First-principles data

[HSE06] AlCdSbSe (#160): calculated lowest direct bandgap = 1.232 eV
[LC-ωPBE] SnMgPb3S5 (#160), on the lattice of Pb3CdSnS5: calculated lowest direct bandgap = 4.606 eV
[r2SCAN] AgYS2 (#5): mean atomic volume = 22 Å³/atom
[optPBE-vdW] Pd2AuIn (P4/mmm): density of electronic states g(E) within roughly 0.2 eV on either side of the Fermi level = 0.174 states/eV per atom, VRH shear modulus G = 49.05 GPa, isotropic Young's modulus in the Voigt–Reuss–Hill (VRH) scheme = 130.8 GPa, elastic constant C11 = 180.8 GPa, elastic constant C12 = 99.38 GPa, elastic constant C13 = 111.1 GPa
[HSE06] ZnHg3S4 (#121): mean atomic volume = 24 Å³/atom
[PBEsol] CuMo3 (#10) (remark: without LO-TO splitting): maximum zone-center phonon frequency (no LO-TO splitting) = 238 cm⁻¹
[r2SCAN+SOC] Ni2Gd2GeSi (#187): total magnetic moment per atom = 2.5 μB/atom
[PBEsol] InAu4Lu (#65): softest optical mode frequency at q = 0 (negative if unstable) = 29.50 cm⁻¹, electron-phonon coupling parameter = 0.361, average distance an electron travels between collisions at 300 K = 9.991 nm
[AM05] ZnHgSSe (#156), +2% biaxial strain in the (0001) plane: calculated bandgap = 0.0 eV
[r2SCAN+SOC] OsTa2 (#164): density of electronic states g(E) within roughly 0.2 eV on either side of the Fermi level = 0.362 states/eV per atom
[LDA] Sc2Y2CAs2 (#139): ΔH_f = -1.2 eV/atom
[HSE06] L12 Rh3Nb, -1% biaxial strain in the (111) plane (remark: without LO-TO splitting): maximum zone-center phonon frequency (no LO-TO splitting) = 252 cm⁻¹
[r2SCAN] Cu4IrTa (#216): density of electronic states g(E) within roughly 0.2 eV on either side of the Fermi level = 0.204 states/eV per atom
[r2SCAN] La4O (#221): ΔH_f = -1.2 eV/atom
[PET-MAD-S 1.6 (machine-learned potential)] InB4N3P2 (Imm2) (remark: without LO-TO splitting): maximum zone-center phonon frequency (no LO-TO splitting) = 1000 cm⁻¹
[HSE06] Bi3Al3Cd2ZnTe3 (#8): mean atomic volume = 32 Å³/atom